Ru2Ba3O9 [R-3m], gap: HSE06, wavelength: 365, period: 100, width: 30, height: 150 by r2SCAN, with independent particles => index of refraction of the film at 365 nm 1.73, optical constant k of the film at 365 nm 1.28
NiZnP4O12 [C2/c] by r2SCAN+U => density 3.48 g/cc, formation energy ΔE_cp relative to the most competing phases 2 meV atom⁻¹
ilmenite SnMgO3 by r2SCANh, of the electrons alone, at long wavelengths => double refraction 0.084, refractive index n 1.852
HgAgDy [P63/mmc] by Meep, on r2SCAN => wire-grid PER at 193 nm 10.5 dB, transmission of the wire grid at 193 nm 25 %
Rb2Pt(CN)4 [Imma] by r²SCAN => E_f -0.27 eV per atom
Rh5SrP2 [Immm] by r²SCAN => modulus of rigidity (G) 63 GPa, Young modulus 169 GPa
orthorhombic Zr3N4 by r2SCAN+rVV10 => E_f -1.88 eV per atom
HfZr3N4 [Pm-3m], spin-orbit: if heavy by the bands' velocities (r2SCAN, with PBEsol's spin-orbit correction) => unscreened free-carrier plasma energy (r2SCAN meta-GGA, any SOC correction included) 8.84 eV